DFT results

crystal & case & functional & remark & dopant or impurity segregation energy, bulk Mo substitutional site as zero (negative if trapped) [eV] \\
\hline
Mg solute atom in the [001]-tilt Σ5 (210) symmetric grain boundary of bcc Mo & substituting for Mo on the boundary plane, one solute atom per 0.89 nm² & r2SCAN meta-GGA & this method missed its lab check & 0.03 \\